According to HSE06 on r2SCAN geometries, 90° Shockley partial dislocation with an K interstitial in Si [Fd-3m, cubic] (Burgers vector 1/6⟨112⟩, line along ⟨110⟩, glide plane (111), core structure: glide set, with the single-period reconstruction, one defect per 15.4 Å of line) (remark: not checked against measurements) has an equilibrium charge state q at the dislocation core for E_F = E_VBM + E_g/2 of 1 e, a most stable charge state in the bulk with the Fermi level at mid-gap of 1 e and a charge transition level ε(+1/-1) in the bulk, relative to the VBM of 0.87 eV.
According to r2SCAN meta-GGA, a single Ni interstitial in densified amorphous SiO2 (midgap Fermi level) (remark: not checked against measurements; the glass is a bond-switching model) has a charge state with the lowest formation energy of 1 e.
At the PBEsol on r2SCAN geometries level, an interstitial Sc in organosilicate glass (SiCOH) with a methyl-to-Si ratio of 1 (midgap Fermi level) (remark: not checked against measurements; the glass is a bond-switching model; a higher charge may be more stable) shows a charge state with the lowest formation energy of 1 e.
According to r2SCAN+rVV10 on r2SCAN geometries, an additional ruthenium atom in the amorphous ZnSnO3 matrix (midgap Fermi level) (remark: not checked against measurements; a learned potential made the glass; the cell was lower at charge +3, which isn't counted; charge or spin leaves the guest in some cells) has a charge state with the lowest formation energy of 4 e.
At the r2SCAN meta-GGA level, an excess Tl atom dissolved in porous OSG (SiCOH) at two methyl groups per three Si (midgap Fermi level) (remark: not checked against measurements; the glass is a bond-switching model) shows a charge state with the lowest formation energy of 1 e.
According to HSE06 on r2SCAN geometries, Ca_i in a-SiOCN:H (11% H) (midgap Fermi level) (remark: not checked against measurements; the glass is a bond-switching model; no lower charge was tried) has a charge state with the lowest formation energy of 2 e.
According to HSE06 on r2SCAN geometries, an additional molybdenum atom in the amorphous Na2Si2O5 matrix (midgap Fermi level) (remark: not checked against measurements; a learned potential made the glass; a higher charge may be more stable) has a charge state with the lowest formation energy of 2 e.
At the r2SCAN meta-GGA level, an additional iridium atom in the amorphous Si2N2O matrix (midgap Fermi level) (remark: not checked against measurements; a learned potential made the glass; no lower charge was tried; the guest binds to a flaw of the glass in some cells) shows a charge state with the lowest formation energy of -1 e.